Computed values

Experimentally, VO2 (Pnma) has a density of 4 g/cm³ (paramontroseite, orthorhombic). Experimentally, VO2 (monoclinic, P21/c) has a cohesive energy of 5.9241 eV per atom (0 K). When paramontroseite VO2 is calculated with r²SCAN, the density is 4.35 g/cm³, the energy above competing phases is 68 meV/atom, the cohesive energy is 6.02 eV/atom and the states at Fermi level is 0.41 per eV per atom.
We ran r²SCAN+rVV10 on Zn23TiSe24 (space group P3m1, no. 156) and found that its density is 5.27 g/cm³, its energy above competing phases is 25 meV/atom and its cohesive energy is 3.07 eV/atom.
When GeSi3C4 (space group P63mc, no. 186) is calculated with r²SCAN, the density is 3.97 g/cm³ and the cohesive energy is 6.17 eV/atom.
When Mo4N3 (space group Imm2) is calculated with r²SCAN+rVV10, the density is 9.36 g/cm³, the energy above competing phases is -10 meV/atom, the cohesive energy is 6.00 eV/atom and the states at Fermi level is 0.41 per eV per atom.